Computed values

Calculations on an O vacancy in amorphous Ga-Zn oxide (Ga:Zn = 1:5) (mean over samples, Fermi level at the conduction band minimum, against ½O2) with HSE06 (relaxed in HSE06) (remark: a learned potential made the glass; not checked against measurements) yield a minimum formation energy among the sites for charge +2 of 2.85 eV and a minimum formation energy among the sites for charge 0 of 2.71 eV.

Calculations on interstitial hydrogen in amorphous indium gallium zinc oxide (In:Ga:Zn = 2:3:1) (N = 174 atoms, sample 4, EF − E_CBM = 0, with respect to ½H2) with HSE06 hybrid DFT (remark: a learned potential made the glass; not checked against measurements; includes a lasting rearrangement of the glass) yield a minimum E_form over sites (q = -1, hydroxyl next to 2 trapped electrons) of 0.05 eV.

Calculations on oxygen vacancy in amorphous In–Ga–Zn–O (In:Ga:Zn = 1:4:1) (N = 174 atoms, sample 5, EF − E_CBM = 0, with respect to ½O2) with DD-PBE0 (remark: a learned potential made the glass; not checked against measurements) yield a minimum formation energy among the sites for charge +2 of 3.59 eV and a minimum formation energy among the sites for charge 0 of 2.10 eV.

With DD-PBE0, we obtain for oxygen vacancy in amorphous In–Ga–Zn–O (In:Ga:Zn = 3:2:1) (N = 174 atoms, sample 2, EF − E_CBM = 0, with respect to ½O2) (remark: a learned potential made the glass; not checked against measurements; corrected for the glass's own relaxation) a minimum formation energy among the sites for charge +2 of 2.32 eV.

With HSE06 (relaxed in HSE06), we obtain for interstitial H in amorphous In-Ga-Zn oxide (In:Ga:Zn = 2:2:1) (mean over samples, Fermi level at the conduction band minimum, against ½H2) (remark: a learned potential made the glass; not checked against measurements) a minimum formation energy among the sites for charge +1 of -1.04 eV and a formation energy at the energetically preferred site for net charge -1, taking only the hydride form for the -1 state of 0.53 eV.

With r2SCAN meta-GGA, we obtain for interstitial H in amorphous In-Zn oxide (In:Zn = 1:3) (153-atom sample no. 1, Fermi level at the conduction band minimum, against ½H2) (remark: a learned potential made the glass; not checked against measurements; the trap may ionise in a larger cell; includes a lasting rearrangement of the glass) a minimum E_form over sites (q = -1, hydroxyl next to 2 trapped electrons) of 0.13 eV.

Calculations on oxygen vacancy in amorphous In–Ga–Zn–O (In:Ga:Zn = 5:1:3) (N = 168 atoms, sample 5, EF − E_CBM = 0, with respect to ½O2) with HISS (remark: a learned potential made the glass; not checked against measurements; corrected for the glass's own relaxation) yield a minimum formation energy among the sites for charge 0 of 2.38 eV.

Calculations on interstitial hydrogen in amorphous indium gallium zinc oxide (In:Ga:Zn = 1:2:1) (N = 171 atoms, sample 7, EF − E_CBM = 0, with respect to ½H2) with DD-PBE0 (remark: a learned potential made the glass; not checked against measurements) yield a minimum formation energy among the sites for charge +1 of -0.27 eV and a formation energy at the energetically preferred site for net charge -1, taking only the hydride form for the -1 state of -0.11 eV.

Calculations on oxygen vacancy in amorphous In–Ga–Zn–O (In:Ga:Zn = 1:3:2) (sample mean, EF at the conduction-band edge, referenced to ½O2) with HSE06 (relaxed in HSE06) (remark: a learned potential made the glass; not checked against measurements) yield a minimum formation energy among the sites for charge +2 of 2.84 eV and a minimum formation energy among the sites for charge 0 of 2.54 eV.

With HSE06 (relaxed in HSE06), we obtain for an O vacancy in amorphous Ga2O3 (180-atom sample no. 1, Fermi level at the conduction band minimum, against ½O2) (remark: a learned potential made the glass; not checked against measurements) a minimum formation energy among the sites for charge +2 of 3.72 eV and a minimum formation energy among the sites for charge 0 of 3.09 eV.

Calculations on H at an interstitial site in amorphous In-Ga oxide (In:Ga = 1:5 at. ratio) (N = 180 atoms, sample 7, EF − E_CBM = 0, with respect to ½H2) with HSE06 (relaxed in HSE06) (remark: a learned potential made the glass; not checked against measurements) yield a minimum formation energy among the sites for charge +1 of -0.53 eV and a formation energy at the energetically preferred site for net charge -1, taking only the hydride form for the -1 state of 0.39 eV.

With r2SCAN meta-GGA, we obtain for oxygen vacancy in amorphous In–Ga–Zn–O (In:Ga:Zn = 2:1:1) (N = 171 atoms, sample 2, EF − E_CBM = 0, with respect to ½O2) (remark: a learned potential made the glass; not checked against measurements; corrected for the glass's own relaxation) a minimum formation energy among the sites for charge +2 of 1.69 eV.

Calculations on missing oxygen atom in a low-density amorphous InGaZnO4 network of 5.24 g/cm³ (N = 168 atoms, sample 5, EF − E_CBM = 0, with respect to ½O2) with HISS (remark: a learned potential made the glass; not checked against measurements; corrected for the glass's own relaxation) yield a minimum formation energy among the sites for charge +2 of 3.00 eV.

Calculations on H at an interstitial site in amorphous In-Zn oxide (In:Zn = 1:5 at. ratio) (N = 150 atoms, sample 6, EF − E_CBM = 0, with respect to ½H2) with HSE06 hybrid DFT (remark: a learned potential made the glass; not checked against measurements; includes a lasting rearrangement of the glass) yield a minimum E_form over sites (q = -1, hydroxyl next to 2 trapped electrons) of 0.50 eV.

Calculations on H at an interstitial site in amorphous Ga-Zn oxide (Ga:Zn = 1:2 at. ratio) (N = 156 atoms, sample 5, EF − E_CBM = 0, with respect to ½H2) with DD-PBE0 (remark: a learned potential made the glass; not checked against measurements; includes a lasting rearrangement of the glass) yield a minimum E_form over sites (q = -1, hydroxyl next to 2 trapped electrons) of -0.95 eV.

Calculations on an O vacancy in amorphous In-Ga oxide (In:Ga = 1:1) (180-atom sample no. 6, Fermi level at the conduction band minimum, against ½O2) with r2SCAN meta-GGA (remark: a learned potential made the glass; not checked against measurements) yield a minimum formation energy among the sites for charge +2 of 1.96 eV and a minimum formation energy among the sites for charge 0 of 2.85 eV.

Calculations on interstitial hydrogen in amorphous indium gallium zinc oxide (In:Ga:Zn = 4:1:1) (N = 174 atoms, sample 2, EF − E_CBM = 0, with respect to ½H2) with r2SCAN meta-GGA (remark: a learned potential made the glass; not checked against measurements) yield a minimum formation energy among the sites for charge +1 of -1.34 eV and a formation energy at the energetically preferred site for net charge -1, taking only the hydride form for the -1 state of 0.95 eV.

Calculations on H at an interstitial site in amorphous Ga-Zn oxide (Ga:Zn = 2:1 at. ratio) (N = 168 atoms, sample 8, EF − E_CBM = 0, with respect to ½H2) with HISS (remark: a learned potential made the glass; not checked against measurements; includes a lasting rearrangement of the glass) yield a minimum E_form over sites (q = -1, hydroxyl next to 2 trapped electrons) of -0.20 eV.

Calculations on an O vacancy in amorphous In2O3 (180-atom sample no. 6, Fermi level at the conduction band minimum, against ½O2) with r2SCAN meta-GGA (remark: a learned potential made the glass; not checked against measurements; the neutral vacancy may ionise in a larger cell) yield a minimum formation energy among the sites for charge 0 of 2.64 eV.

Calculations on H at an interstitial site in amorphous Ga-Zn oxide (Ga:Zn = 1:1 at. ratio) (N = 162 atoms, sample 4, EF − E_CBM = 0, with respect to ½H2) with DD-PBE0 (remark: a learned potential made the glass; not checked against measurements; includes a lasting rearrangement of the glass) yield a minimum E_form over sites (q = -1, hydroxyl next to 2 trapped electrons) of -0.32 eV.

With HISS, we obtain for an O vacancy in amorphous In-Ga-Zn oxide (In:Ga:Zn = 1:3:6) (mean over samples, Fermi level at the conduction band minimum, against ½O2) (remark: a learned potential made the glass; not checked against measurements) a minimum formation energy among the sites for charge +2 of 3.48 eV and a minimum formation energy among the sites for charge 0 of 2.86 eV.

Calculations on H at an interstitial site in amorphous Ga-Zn oxide (Ga:Zn = 5:1 at. ratio) (N = 174 atoms, sample 3, EF − E_CBM = 0, with respect to ½H2) with HISS (remark: a learned potential made the glass; not checked against measurements) yield a minimum formation energy among the sites for charge +1 of 0.00 eV and a formation energy at the energetically preferred site for net charge -1, taking only the hydride form for the -1 state of -0.42 eV.

Calculations on oxygen vacancy in amorphous In–Zn–O (In:Zn = 5:1) (N = 174 atoms, sample 6, EF − E_CBM = 0, with respect to ½O2) with HISS (remark: a learned potential made the glass; not checked against measurements) yield a minimum formation energy among the sites for charge +2 of 2.07 eV and a minimum formation energy among the sites for charge 0 of 3.24 eV.

Calculations on interstitial H in amorphous In-Ga oxide (In:Ga = 3:1) (180-atom sample no. 3, Fermi level at the conduction band minimum, against ½H2) with r2SCAN meta-GGA (remark: a learned potential made the glass; not checked against measurements; the trap may ionise in a larger cell) yield a minimum E_form over sites (q = -1, hydroxyl next to 2 trapped electrons) of 0.93 eV.

Calculations on an O vacancy in amorphous In-Zn oxide (In:Zn = 2:1) (168-atom sample no. 8, Fermi level at the conduction band minimum, against ½O2) with DD-PBE0 (remark: a learned potential made the glass; not checked against measurements) yield a minimum formation energy among the sites for charge +2 of 1.67 eV and a minimum formation energy among the sites for charge 0 of 2.56 eV.

Calculations on an O vacancy in amorphous In-Ga-Zn oxide (In:Ga:Zn = 5:1:6) (162-atom sample no. 7, Fermi level at the conduction band minimum, against ½O2) with HSE06 hybrid DFT (remark: a learned potential made the glass; not checked against measurements; corrected for the glass's own relaxation) yield a minimum formation energy among the sites for charge +2 of 1.41 eV.

Calculations on H at an interstitial site in amorphous In-Ga oxide (In:Ga = 1:2 at. ratio) (N = 180 atoms, sample 8, EF − E_CBM = 0, with respect to ½H2) with DD-PBE0 (remark: a learned potential made the glass; not checked against measurements; includes a lasting rearrangement of the glass) yield a minimum E_form over sites (q = -1, hydroxyl next to 2 trapped electrons) of -0.51 eV.

With r2SCAN meta-GGA, we obtain for oxygen vacancy in amorphous In–Ga–O (In:Ga = 2:1) (N = 180 atoms, sample 6, EF − E_CBM = 0, with respect to ½O2) (remark: a learned potential made the glass; not checked against measurements) a minimum formation energy among the sites for charge 0 of 2.49 eV.